{"compound": "monoclinic molybdenum trisulphide", "space_group": "P2_1/m", "method": "rev-vdW-DF2", "magnetization M [μB/atom]": 0.00}
{"compound": "BaMgPF", "space_group": "P4/nmm", "method": "r2SCAN meta-GGA", "magnetization M [μB/atom]": 0.00}
{"compound": "pyrite-type copper disulfide", "method": "r2SCAN meta-GGA", "magnetization M [μB/atom]": 0.00}
{"compound": "trigonal antimony selenobromide", "space_group": "P-3m1", "method": "r²SCAN+D4", "magnetization M [μB/atom]": 0.00}
{"compound": "Y2Sn(CN2)4", "space_group": "P21/m", "method": "r2SCAN meta-GGA", "magnetization M [μB/atom]": 0.00}
{"compound": "GdZr6TaO16", "space_group": "P1", "method": "r2SCAN meta-GGA", "remark": "the magnetic order is undecided", "magnetization M [μB/atom]": 0.29}
{"compound": "orthorhombic zinc metatitanate", "space_group": "Imma", "method": "PBE0", "magnetization M [μB/atom]": 0.00}
{"compound": "orthorhombic CsLi2TlSiO4", "space_group": "Ima2", "method": "r²SCAN+rVV10", "magnetization M [μB/atom]": 0.00}
{"compound": "alpha-cadmium diphosphide", "method": "r²SCANh", "magnetization M [μB/atom]": 0.00}
{"compound": "hexagonal Hf5Sn3", "space_group": "P6_3/mcm", "method": "r2SCAN meta-GGA", "magnetization M [μB/atom]": 0.00}
{"compound": "orthorhombic Sr5Sn2As6", "space_group": "Pbam", "method": "r²SCAN+rVV10", "magnetization M [μB/atom]": 0.00}
{"compound": "Y3Tl2C2", "space_group": "R-3m", "method": "r2SCAN meta-GGA", "magnetization M [μB/atom]": 0.00}
{"compound": "triclinic Na26GaNb7O32", "space_group": "P1", "method": "r2SCAN meta-GGA", "magnetization M [μB/atom]": 0.00}
{"compound": "tetragonal Ca3Ga2Te2O12", "space_group": "I4_1/acd", "method": "r2SCAN meta-GGA", "magnetization M [μB/atom]": 0.00}
{"compound": "monoclinic tantala", "space_group": "C2", "method": "r²SCAN+rVV10", "magnetization M [μB/atom]": 0.00}
{"compound": "trigonal KNaGa2O(BO3)2", "space_group": "P-31c", "method": "r2SCAN meta-GGA", "magnetization M [μB/atom]": 0.00}